At the r2SCAN+rVV10 level, LiTl4F5 (I4/m) shows a hole mass (harmonic mean over directions) of 1.100 m_e.

At the PET-OMAD-S (machine-learned potential) level, Li3SbS4 (P-43m) shows a lowest optical phonon at the zone centre (negative if imaginary) of 112.1 cm⁻¹.

According to optB86b-vdW, FeCo3Cu2 (P2/m) (remark: doubtful: it includes the strain energy of another functional's geometry) has a formation energy of 0.1 eV per atom.

According to HSE, WAu2Ag (P4/mmm) has a lowest optical phonon at the zone centre (negative if imaginary) of 70.42 cm⁻¹.